First-principles data

Crystal & Space group & Case & Functional & Remark & Result \\
\hline
a-SiO$_2$ (4.1 OH/nm²) & - & MoF6 adsorbed on a full inhibitor layer of bis(dimethylamino)dimethylsilane (bound by SiMe2(NMe2)2 + H* → SiC4H12N* + C2H7N; 2.1 per nm²), less one molecule per cell,, 1.45 nm² cell, gas at 10 Pa & transition-state theory on HSE06-D3(BJ)//r2SCAN+rVV10 & not checked against measurements; its electronic state is in doubt; one patch of a glass that a learned potential made; the reference layer relaxed to a lower form; the slab has a lower form; with estimated vibrations & lg θ$_{eq}$ for molecular adsorption at 400 °C, with no reactions considered -9.3 \\
baddeleyite-type hafnium(IV) oxide & - & Co in an interstitial position (Co$_\text{i}$), net spin 1 μB at charge -2 and 0 μB at charge -3 & HISS & one charge is never the lowest (negative U); may be a broken-symmetry spin state; this method missed its lab check & trap level E$_t$ − E$_v$ (2-/3-) 6.27 eV; trap depth E$_c$ − E$_t$ (2-/3-) 0.31 eV \\
otherwise H-covered Si(001)-(2×1) with SB steps (rebonded) & - & reaction B(CH3)3(g) → B(CH3)2* + CH3* (dissociative adsorption) at two neighbouring rebonded atoms at a step's foot (bare Si and bare Si), 4.73 nm² cell & HSE06-D3(BJ)//r2SCAN+rVV10 & not checked against measurements & precursor-state adsorption energy before reaction (negative = bound) -0.69 eV; energy change on going from the separated reactants to the product -2.42 eV \\
bare Ru(0001) & - & reaction RuCp2 → C10H9Ru* + H* (by C-H scission; RuCp2 = bis(cyclopentadienyl)ruthenium) at a full inhibitor layer of trimethoxy(propyl)silane (bound by Si(nPr)(OMe)3 → SiC6H15O3* + ½ H2; 1.9 per nm²), less one molecule per cell,, 1.57 nm² cell & rev-vdW-DF2//r2SCAN+rVV10 & not checked against measurements; the top may be a constrained point on the way into the layer & TS energy relative to separated reactants -0.22 eV; change in transition-state energy on inhibition, inhibited minus uninhibited, most favourable site on each surface 1.50 eV \\
Si2H6 adsorbed on Mo(110), with half a layer of O in threefold hollows (2×1) & - & coverage 0.89 per nm², intact & r2SCAN+rVV10 & partly dissociated, with a bond stretched by over 18%; some Bader basins are ill defined & adsorbate net charge from Bader analysis -0.39 e \\
zinc-blende InP & F-43m & vacancy of P, charge 0, spin 1/2, about D2d symmetry & DFT-HSE06 & this charge is never the stable one; a mean over unlike nuclei or directions & total net spin on indium atoms 0.61 electrons; total net spin on phosphorus atoms 0.40 electrons \\
an O vacancy holding one H in amorphous InGaZnO4 of low density (5.24 g/cm³) & - & mean over 3 sites with 1 In + 1 Ga + 1 Zn around the site & DFT-HSE06 & a learned potential made the glass; not checked against measurements & reaction energy (eV/H) for vacancy filling from gaseous H$_2$, empty q = 0, filled q = +1, Fermi level pinned at the CBM, negative = favorable 0.08 eV \\
wurtzite Al0.75Sc0.25N with Zn on 4.17% of the cation sites and Hf on 4.17% of the cation sites & - & stress-free, one quasi-random Al32Sc12Hf2Zn2N48 cell, single domain & r2SCAN+rVV10 & - & clamped-ion piezoelectric stress constant e33 -0.53 C/m²; piezoelectric tensor component e33, internal-displacement contribution 2.87 C/m²; clamped-ion elastic stiffness C33 379 GPa \\
bare Cu(111) slab & - & reaction triazole → C2H2N3* + H* (by N-H scission; triazole = 1,2,4-triazole), 0.88 nm² cell, gas at 10 Pa & transition-state theory on r2SCAN+rVV10 & this method missed its lab check on sticking probabilities & activation energy for reaction out of the adsorbed state from the Arrhenius equation at 250 °C 0.79 eV; log10(A / s⁻¹) for the reaction from the adsorbed state at 250 °C 13.0; log10[k(250 °C)/s⁻¹] for the adsorbed precursor state reacting 5.4; log10 k$_r$ (reverse reaction, k$_r$ in s⁻¹) at 250 °C 1.8; log10 of the reactive uptake coefficient at 250 °C -2.9 \\
Ti$_2$N (dititanium nitride) & P4$_2$/mnm, #136 & Co solute, rich limits set by the pure elements or spontaneous vacancies, ignoring other compounds & optB86b-vdW on r2SCAN geometries & the same calculation in r2SCAN missed its lab check & activation energy for Ti-vacancy-mediated diffusion at equilibrium under Ti-rich conditions, referenced to the most stable site 6.28 eV; N-rich equilibrium activation enthalpy of diffusion via V_Ti, with its most stable site as the zero of energy 3.48 eV \\
gas-phase dissociative ionization e⁻ + HfCp2Me → HfCpMe⁺ + Cp + 2 e⁻ & - & - & r2SCAN-D4//ωB97X-D3(BJ) & not checked against measurements & minimum energy thermochemically required for the reaction at 0 K 10.56 eV \\
Pb-substituted polar orthorhombic ZrO$_2$ with Pb on 6.25% of cation sites and 3.12% of the O sites vacant to compensate it & - & stress-free, one quasi-random Zr30Pb2O62 cell, uniform polarization reversal with oxygen crossing the cation planes, through Pbcm & HSE06 on r2SCAN+rVV10 geometries & not checked against measurements & energy barrier for polarization reversal 144.9 meV per formula unit \\
gaseous SiBr3 & - & name: tribromosilyl radical & binary-encounter-Bethe (BEB) theory on Hartree-Fock orbitals with an ωB97M-V threshold & not checked against measurements & maximum total EI cross section 14.4 Å²; electron energy at the peak of the ionisation cross section 62 eV \\
dissociative electron capture by Ag(N$_2$) in the gas phase to form Ag⁻ and N$_2$ & - & - & PBE0-D3(BJ)//ωB97X-D3(BJ) & not checked against measurements & minimum energy thermochemically required for the reaction at 0 K -1.10 eV \\
amorphous phase of In-Ga-Zn-O with 2:1:1 cation stoichiometry & - & O atom (bonded to 2 In and 1 Ga; 3.00 Å from the defect) at an O vacancy holding one H (charge +1; as H on metal; the missing O was bonded to 1 In and 2 Ga; nearest metals In at 1.9 Å, Ga at 2.4 Å, Ga at 2.7 Å, Zn at 3.2 Å and Zn at 3.3 Å) & HSE06 on r2SCAN geometries & such values missed their lab check; a learned potential made the glass & ¹⁷O quadrupole coupling constant (C_Q) 6.27 MHz \\
gas-phase protolysis Ni(tmeda)Cl2 + N2H4 → Ni(NH2NH)(tmeda)Cl + HCl & - & tmeda: tetramethylethylenediamine & ωB97M-V//ωB97X-D3(BJ) & this method missed its lab check on transition metals' reaction enthalpies; a ground state's spin is unsure & enthalpy change of the reaction at 298 K 134.9 kJ/mol; Gibbs free energy change for the reaction at 100 °C and 1 bar 142.4 kJ/mol; Gibbs free energy change for the reaction at 200 °C and 1 bar 144.1 kJ/mol; Gibbs free energy change for the reaction at 300 °C and 1 bar 145.5 kJ/mol; Gibbs free energy change for the reaction at 400 °C and 1 bar 146.7 kJ/mol \\